{"compound": "cubic CTi2", "method": "MS2", "density of electronic states g(E) within roughly 0.4 eV on either side of the Fermi level [states/eV per atom]": 0.521}
{"compound": "Hf9W4S", "space_group": "P63/mmc", "system": "+1% biaxial strain in the (0001) plane", "method": "GGA-PBEsol", "density of electronic states g(E) within roughly 0.4 eV on either side of the Fermi level [states/eV per atom]": 0.829, "energy relative to the unstrained structure [meV per atom]": 2.645, "average in-plane stress (tensile positive) [GPa]": 2.260}
{"compound": "trigonal C5Ge3Si4Sn4", "space_group": "No. 156", "system": "(0001) plane strained biaxially by +1.2%", "method": "r2SCAN+rVV10", "density of electronic states g(E) within roughly 0.4 eV on either side of the Fermi level [states/eV per atom]": 0.138}
{"compound": "monoclinic CdNi3O4", "space_group": "No. 12", "system": "+1.5% shear, axes [100] and [001]", "method": "GGA-PBEsol", "density of electronic states g(E) within roughly 0.4 eV on either side of the Fermi level [states/eV per atom]": 0.353, "max. atomic spin moment m_s [Bohr magnetons]": 1.440, "energy relative to the unstrained structure [meV per atom]": 0.124, "shearing stress (τ) [GPa]": 0.246}
{"compound": "orthorhombic Co4Hf3Ni2Si6", "space_group": "No. 22", "method": "GGA-PBE", "density of electronic states g(E) within roughly 0.4 eV on either side of the Fermi level [states/eV per atom]": 0.621}
{"compound": "trigonal Mo3O", "space_group": "No. 163", "method": "GGA-PBE", "density of electronic states g(E) within roughly 0.4 eV on either side of the Fermi level [states/eV per atom]": 0.806}
{"compound": "Ta3CP2", "space_group": "Amm2", "method": "r2SCAN+rVV10", "density of electronic states g(E) within roughly 0.4 eV on either side of the Fermi level [states/eV per atom]": 0.338}
{"compound": "cubic NiSi8Ti3", "space_group": "No. 221", "method": "vdW-DF-C09", "density of electronic states g(E) within roughly 0.4 eV on either side of the Fermi level [states/eV per atom]": 0.646}